Crystal; Functional; Remark; Surface-diffusion hop rate per path, lowest-barrier direction, 400 °C [s⁻¹]
Y_1 on Pt(111); transition-state theory on PBEsol with r2SCAN+rVV10's prefactor; "the same calculation in r2SCAN+rVV10 missed its lab check on barriers; only a scale, as the barrier is under 3 kT"; 1.4e+11